Simulation summary

- BF(ads) → B(ads) + F(ads) on Mo(321) with 23.4 B atoms per nm² preadsorbed, simulation cell of 1.11 nm² in the surface plane: optB88-vdW//rev-vdW-DF2 (remark: the same calculation in rev-vdW-DF2 missed its lab check on clean surfaces' barriers; the surface itself rearranges; the layer rearranges into a lower form than its reference; the layer has a lower arrangement that the search missed) ETS − E(separately adsorbed products) 0.68 eV
- CCHCHCHC* dissociation into CHCHCHC* and C* on Rh(111) with 4.0 preadsorbed N atoms per nm², simulation cell of 1.01 nm² in the surface plane: RPBE//rev-vdW-DF2 (remark: the layer rearranges into a higher form than its reference, and a lower one may exist) ETS − E(separately adsorbed products) 0.73 eV